Computed values

PBEsol+D3 run on monoclinic MgCdZn4S6 (magnesium cadmium zinc sulfide) [Cm] finished: conduction-band effective mass = 0.18 m_e
r2SCAN+D4 run on triclinic CuS2C2O6F6 [P-1], two-dimensional crystal, 1L nanosheet finished: conduction band minimum below the vacuum level = 5.91 eV